chalcopyrite MgSiAs2, +2.25% shear strain between [100] and [001] by r²SCAN → median energy of optical excitations 4.529 eV, E_strained − E_unstrained 1.769 meV per atom, shear stress 1.078 GPa
wurtz-stannite AgCd2GaS4, -3.6% uniaxial strain along [001] by GLLB-SC → calculated electronic band gap 2.51 eV; vs experimental value: unstrained AgCd2GaS4 (orthorhombic, Pmn21): optical gap = 2.15 eV (300 K)
Mn1 Na1 O5 P1 (P-1), +1.5% shear strain between [001] and [010] by HSE06 → calculated electronic band gap 2.41 eV
Y2TaNbO8 (P2) by SCAN (remark: doubtful: it includes the strain energy of another functional's geometry) → E_form -3.59 eV per atom
Ca1 Ge1 N4 Si1 Zn1 (I-4), +1% biaxial strain in the (001) plane by PET-OMAD-S+D3(BJ) (machine-learned potential) → E_strained − E_unstrained 0.748 meV per atom, avg. in-plane stress (+ = tension) 1.036 GPa
In4 O3 (I4/mmm) by revTPSS → near-Fermi-level density of states (DOS, window half-width ≈ 0.2 eV) 0.310 states/eV per atom
Ca3 Cu4 In2 (C2/m) by PET-OMAD-S (machine-learned potential) → E_form -0.19 eV per atom
Mg2 O6 Pb1 Zr1 (R3) by HSE06 → calculated electronic band gap 3.97 eV